DFT results

At the DFT (r2SCAN) level, Ru5Si3 (space group Pbam) (at 300 K) shows a force from third-order IFCs as % of that from second-order IFCs at classical thermal displacements of 16, a four-phonon percentage of the total scattering rate of heat-carrying phonons of 7 and a coherences' conductivity κC as a percentage of total lattice thermal conductivity of 12.
According to DFT (r2SCAN), BiGaO6Se (space group P-31c) (at 300 K) has a force from third-order IFCs as % of that from second-order IFCs at classical thermal displacements of 12, a four-phonon percentage of the total scattering rate of heat-carrying phonons of 8 and a coherences' conductivity κC as a percentage of total lattice thermal conductivity of 9.
According to r²SCAN+rVV10, CuGaI4 (space group I-4) (at 300 K) has a force from third-order IFCs as % of that from second-order IFCs at classical thermal displacements of 22, a four-phonon percentage of the total scattering rate of heat-carrying phonons of 19 and a coherences' conductivity κC as a percentage of total lattice thermal conductivity of 6.
At the DFT (r2SCAN) level, Ca2O6SbY (space group R-3) (at 300 K) shows a force from third-order IFCs as % of that from second-order IFCs at classical thermal displacements of 14, a four-phonon percentage of the total scattering rate of heat-carrying phonons of 12 and a coherences' conductivity κC as a percentage of total lattice thermal conductivity of 13.
According to DFT (r2SCAN), YSeF (space group P21/m) (at 300 K) has a force from third-order IFCs as % of that from second-order IFCs at classical thermal displacements of 17, a four-phonon percentage of the total scattering rate of heat-carrying phonons of 12 and a coherences' conductivity κC as a percentage of total lattice thermal conductivity of 15.
According to DFT (r2SCAN), Ca2MoN3 (space group P-1) (at 600 K) has a force from third-order IFCs as % of that from second-order IFCs at classical thermal displacements of 20, a four-phonon percentage of the total scattering rate of heat-carrying phonons of 20 and a coherences' conductivity κC as a percentage of total lattice thermal conductivity of 28.
According to r²SCAN+rVV10, GeMnTe4Tl2 (space group I-42m) (at 300 K) has a force from third-order IFCs as % of that from second-order IFCs at classical thermal displacements of 22, a four-phonon percentage of the total scattering rate of heat-carrying phonons of 29 and a coherences' conductivity κC as a percentage of total lattice thermal conductivity of 21.
According to r²SCAN+rVV10, Mg4MnSeTe4 (space group I-4) (at 300 K) has a force from third-order IFCs as % of that from second-order IFCs at classical thermal displacements of 23, a four-phonon percentage of the total scattering rate of heat-carrying phonons of 16 and a coherences' conductivity κC as a percentage of total lattice thermal conductivity of 1.
At the r²SCAN+rVV10 level, CuInTe2 (copper indium telluride) (space group I-42d) (at 300 K) shows a force from third-order IFCs as % of that from second-order IFCs at classical thermal displacements of 22, a four-phonon percentage of the total scattering rate of heat-carrying phonons of 18 and a coherences' conductivity κC as a percentage of total lattice thermal conductivity of 2.
At the r²SCAN+rVV10 level, Sc4Te5Se (space group C2/m) (at 300 K) shows a force from third-order IFCs as % of that from second-order IFCs at classical thermal displacements of 20, a four-phonon percentage of the total scattering rate of heat-carrying phonons of 7 and a coherences' conductivity κC as a percentage of total lattice thermal conductivity of 4.
At the DFT (r2SCAN) level, CrOSe (space group C2/m) (at 600 K) shows a force from third-order IFCs as % of that from second-order IFCs at classical thermal displacements of 24, a four-phonon percentage of the total scattering rate of heat-carrying phonons of 8 and a coherences' conductivity κC as a percentage of total lattice thermal conductivity of 2.
According to DFT (r2SCAN), Mn2RhSe4 (space group Cm) (at 600 K) has a force from third-order IFCs as % of that from second-order IFCs at classical thermal displacements of 29, a four-phonon percentage of the total scattering rate of heat-carrying phonons of 10 and a coherences' conductivity κC as a percentage of total lattice thermal conductivity of 23.